Calculated properties

formula & space group & system & functional & remark & result \\
\hline
SrZn2As2(101) slab & I4/mmm & 11.5 Å thin film & r2SCAN & - & EA 3.66 eV \\
WTiMo2Te8 & P-6m2 & - & r2SCAN+rVV10 & - & unit-cell parameter a 3.586 Å; c-axis lattice parameter 28.21 Å \\
MgLaNi4 & F-43m & magnesium-site zinc (Zn_Mg), 1 of 4 replaced & r2SCAN & - & unit-cell parameter a 7.056 Å; doped-site bond distance d_avg, averaged over the 16 nearest neighbours 2.947 Å; relative change in volume per atom -0.815 % \\
CsLiMnTe2 & I-4m2 & neutral manganese vacancy (V_Mn), 45-atom supercell, referenced to the pure elements & PET-OMat-S (machine-learned potential) & not the ground state & E_f 0.78 eV \\